Calculated properties

Crystal, Case, Functional, Remark, Result
the aqueous cleavage of the Si-F bond of Si(OH)3-F by OH⁻, "no further explicit waters, etchant at 1 mol/L, associative path", DLPNO-CCSD(T)/CBS//B3LYP-D4 plus ωB97M-V/SMD solvation, this method missed its lab check; with so few waters the barrier may be far off, largest free energy barrier at 25 °C measured from the reactants or any preceding minimum 59.2 kJ/mol; base-10 logarithm of the per-bond Eyring rate in s⁻¹ at 25 °C and an etchant concentration of 1 mol L⁻¹ 2.4
splitting of Si(CH₃)₃-NHSiH₃ (model cluster for SiCN) at its Si–N bond by aqueous HF with two etchant molecules taking part, "3 further explicit waters, etchant at 1 mol/L, its parts already together, associative path", r²SCAN-D4/SMD//B3LYP-D4, this method missed its lab check; ωB97M-V's Si-N barriers are far below those from measured etch rates, largest free energy barrier at 25 °C measured from the reactants or any preceding minimum 37.0 kJ/mol; base-10 logarithm of the per-bond Eyring rate in s⁻¹ at 25 °C and a pre-associated etchant concentration of 1 mol L⁻¹ 6.3
"aqueous cleavage of the Ge-Si bond of GeH2-Si on an edge of a ten-atom cage cut from silicon and capped with H, as on a (100) face, with Si elsewhere (a cluster model of SiGe) by F⁻", "3 further explicit waters, etchant at 1 mol/L, an alternative to the lowest path found, direct path with no adduct", PBE0-D3(BJ)/SMD//B3LYP-D4, "this method missed its lab check; rough, as a constrained structure stands in for a saddle; ωB97M-V's barriers for Ge and SiGe are far above those from measured etch rates", largest free energy barrier at 25 °C measured from the reactants or any preceding minimum 161.2 kJ/mol
aqueous Zr-O scission with HF₂⁻ as the etching species (Zr(OH)₃-OZr(OH)₃ cluster for ZrO₂), "3 further explicit waters, etchant at 1 mol/L, a path on which the metal first binds the new group", ωB97M-V/C-PCM//B3LYP-D4, "this method missed its lab check; the metal has fewer neighbors than in many solids, so may react far more easily than its film; the metal may hold too few waters; ωB97M-V's barriers on metals are below measured ones; forms with a further bridge, which can be much lower, were left out", largest free energy barrier at 25 °C measured from the reactants or any preceding minimum 44.7 kJ/mol; base-10 logarithm of the per-bond Eyring rate in s⁻¹ at 25 °C and an etchant concentration of 1 mol L⁻¹ 5.0